crystal; symmetry; case; functional; remark; result
Te2As2S; -; Sb replacing Te (SbTe) (site 1 of 2) in a sheet, 1 out of 12; TM; doubtful: it includes the strain energy of another functional's geometry; ΔE_sub 0.53 eV
SrCaPd2Ga4Si2; C2; -; PET-OMat-S (machine-learned potential); -; mean atomic volume 19.4 A^3/atom
Pt2Sn3; P63/mmc; -; optB86b-vdW; -; mean density of states in a window of roughly ±0.4 eV centred on EF 0.336 states/eV per atom
Ti2ZrMoTe8; P2/m, #10; sheet, 2-layer; hybrid DFT (HSE06); "not the ground state; doubtful"; spin polarization near the Fermi level 53.08 %
Zr6Ga2Al; -; (10-10) film, about 13 Å thick (on the ordered crystal's own axes), with Zn for the outermost Ga; WC; -; work function Φ 2.93 eV
Zr2O; P-31m, #162; neutral missing O atom (VO) (site 1 of 2), 27-atom simulation cell; hybrid DFT (HSE06); doubtful: the average over energy may be far from the value at the Fermi level itself, and can even change the other way; mean density of states in a window of roughly ±0.4 eV centred on EF 0.333 states/eV per atom
YNbN2(010) surface; Pnma, #62; 6.5 Å slab; DFT-PBEsol; -; work function Φ 3.32 eV
KGaSe2; C2/c, #15; -; DFT-PBEsol; -; "polycrystalline shear wave velocity 1.497 km/s; ΘD (elastic) 161.1 K"
Mn2TiCrTe6; R3, #146; -; HISS; -; "mean density of states in a window of roughly ±0.4 eV centred on EF 0.374 states/eV per atom; spin polarization near the Fermi level 21.51 %; maximum site-projected spin moment 4.617 Bohr magnetons"
Sr2RhAgN; P4/mmm; -; DFT (LDA); -; bulk modulus K 87 GPa
V2CdBr6; -; neutral vanadium on the Br site (next to 3 V) in a sheet, 27-atom simulation cell; DFT (r2SCAN); "not the ground state; doubtful"; "total magnetization of the cell 12 Bohr magnetons; maximum site-projected spin moment 2.752 Bohr magnetons"
HfSn2S2Te3Se; P1, #1; -; DFT-PBEsol; -; calculated band gap Eg 0.00 eV
SnGeSeTe(11-20) surface; R3m, #160; 4.2 Å slab; DFT-PBEsol; -; E_vac − E_VBM 4.68 eV
Sc8P3S4O; R-3m, #166; Se replacing P (SeP), 1 out of 6; rev-vdW-DF2; -; mean density of states in a window of roughly ±0.4 eV centred on EF 0.434 states/eV per atom
Cs3H2F; P-3m1, #164; neutral missing H atom (VH), 24-atom simulation cell; DFT-PBEsol; -; "total magnetization of the cell 1 Bohr magnetons; maximum site-projected spin moment 0.023 Bohr magnetons"
SrScAgSeTe2; Cmcm, #63; -; r²SCAN+D3(BJ)-ATM; -; average electron effective mass 0.60 m_0
YTa3N6; P2_1/m, #11; P replacing N (PN) (site 6 of 6), 1 out of 24; DFT (r2SCAN); -; ΔE_sub 3.77 eV
Nb4WC2N3; P-6m2; Bi substituting for W, 1 in 4; hybrid DFT (HSE06); -; mean density of states in a window of roughly ±0.4 eV centred on EF 0.348 states/eV per atom
Hf5Pd3(110) surface; P4/mmm, #123; 4.6 Å slab; hybrid DFT (HSE06); -; calculated band gap Eg 0.00 eV
Ca4PtBiO; I4mm, #107; -; DFT (r2SCAN); -; "a-axis length 4.629 Å; lattice parameter c 16.05 Å"
VIr3(311) surface; Pm-3m, #221; 3.4 Å slab; HSE12s; -; calculated band gap Eg 0.00 eV
K2NaTiOF5; I4mm; (100) surface, 11.7 Å film; DFT (r2SCAN); -; electron affinity 2.84 eV
V5MoFe4(110) surface; P4/mmm, #123; 6.2 Å slab; DFT (r2SCAN); doubtful; net magnetic moment μ 0.08 μB/atom
CaLa2Cu2O6(101) surface; I4/mmm, #139; 3.7 Å slab; DFT (r2SCAN); -; γ_surf 1.06 J m-2
CaF2-type CoSi2; -; -; hybrid DFT (HSE06); -; mean density of states in a window of roughly ±0.4 eV centred on EF 0.218 states/eV per atom
ZnCd3Se4; Amm2, #38; -; B1WC; -; calculated band gap Eg 1.66 eV
Hf6TiMnPd4; I4mm, #107; -; DFT (r2SCAN); "not the ground state; doubtful"; "mean density of states in a window of roughly ±0.4 eV centred on EF 0.706 states/eV per atom; spin polarization near the Fermi level 6.90 %; maximum site-projected spin moment 3.989 Bohr magnetons; mixing enthalpy with respect to P4mm Hf3TiPd2 and P4mm Hf3MnPd2 29.47 meV per atom"
InSbCl6; P312, #149; neutral interstitial Sb (Sb_{i}), 24 atoms per supercell, pure elements as reference; HSE06+D3(BJ); doubtful: it includes the strain energy of another functional's geometry; energy of formation 1.99 eV
Ba3PbO4; P4mm, #99; -; HSE06+D3; -; mean atomic volume 19.9 A^3/atom
Hf2Ir6B; Fm-3m, #225; -; DFT (r2SCAN); -; "density ρ 19.36 g cm⁻³; average distance from each atom to its closest neighbor 2.247 Å; a-axis length 8.050 Å; average distance d_avg from Hf to the 12 nearest atoms 2.847 Å"
Y2LuScO6(001) surface; P2_1/c, #14; 8.6 Å slab; r²SCAN+D3(BJ)-ATM; -; E_vac − E_VBM 5.70 eV
Sr3AlO4F; I4/mcm; Ge substituting for Al, 1 in 4; optB86b-vdW; doubtful: the moment doesn't fit the electron count, so bands are partly filled on this k-mesh; "total magnetization of the cell 0.891 Bohr magnetons; maximum site-projected spin moment 0.172 Bohr magnetons"